Computed values

At the RPBE level, a sheet of ZrMoS4 (+2% biaxial strain in its plane) shows an ionization potential of 6.09 eV.